[DD-RSH-CAM] 3C-silicon carbide (space group F-43m, no. 216), substitutional Al on the C site (remark: a charge may not be stable; this method missed its lab check): (3+/2+) charge transition level above the VBM = 0.88 eV, (3+/2+) charge transition level below the CBM = 1.56 eV, (2+/+) charge transition level above the VBM = 1.07 eV, (2+/+) charge transition level below the CBM = 1.38 eV
[DD-r²SCAN] IGZO (space group P2/m, no. 10), oxygen–zinc divacancy, with its cations ordered, on the O site with 2 Ga + 2 Zn neighbours at a mean 1.99 Å, net spin 1 μB at charge +1 and 0 μB at charge 0 (remark: one charge is never the lowest (negative U)): (+/0) charge transition level above the VBM = 1.21 eV, (+/0) charge transition level below the CBM = 2.88 eV
[transition-state theory on rev-vdW-DF2//r²SCAN+rVV10] a-SiO2 slab with 4.1 surface OH per nm², reaction [C2H3O2]* + Mo(NMe2)4 → NMe2* + [C2H3O2]Mo(NMe2)3 (Mo(NMe2)4 = tetrakis(dimethylamido)molybdenum) at a full inhibitor layer of acetic acid (bound by AcOH + OH* → C2H3O2* + H2O; 3.4 per nm²), 1.45 nm² cell, gas at 10 Pa (remark: not checked against measurements; an unconfirmed saddle; one patch of a glass that a learned potential made; the slab has a lower form; with estimated vibrations): Arrhenius activation energy of the reaction from the adsorbed state at 250 °C = 0.72 eV, log10 of the first-order rate constant for reaction of the adsorbed species, in s⁻¹, at 250 °C = 6.2, log10 kr (reverse reaction, kr in s⁻¹) at 250 °C = 4.5, log10 of the reactive sticking probability at 250 °C = -10.9
[DD-r²SCAN] baddeleyite-type hafnium oxide, Hf self-interstitial, net spin 0 μB at charge +4 and 1 μB at charge +3 (remark: an unsure charge correction): mass-weighted displacement ΔQ between charge states +4 and +3 = 1.94 amu^½ Å, max. atomic displacement, +4/+3 = 0.09 Å
[r²SCAN+rVV10] clean α-Al2O3(0001) surface, surface Al atom (bonded to 5 O; 1.5 Å below the adsorbate-free surface's top heavy atom) beside intact adsorbed MoF6, coverage 0.73 per nm² (remark: partly dissociated, with a bond stretched by over 18%; at best metastable, as a reacted form is lower; a bond of the surface opens): minimum Al–O bond length = 1.79 Å, largest bonded Al–O distance = 1.90 Å
[rev-vdW-DF2] the reaction WOF4* → WOF3* + F* on Si-terminated tetragonal WSi2(112) (remark: this method missed its lab check; the saddle is mainly another motion than the bond's breaking): activation energy from the adsorbed reactant = 0.03 eV, TS energy vs. gas-phase reactant = -0.53 eV
[one-shot HSE06 on r²SCAN+rVV10 orbitals and geometries] m-Hf0.5Zr0.5O2 (111) slab in vacuum (P21/c, 3 cation layers), Hf and Zr in alternate planes, with 4 H2O taken up on each face per 49 Å² cell (remark: not checked against measurements): energy with respect to the bulk monoclinic (P21/c) phase and isolated H2O at 0 K = -38.0 meV per cation
[rev-vdW-DF2] OH* → H* + O* on Ni(111) (remark: not checked against measurements): reaction energy E_rxn, non-interacting separate adsorbates = -0.22 eV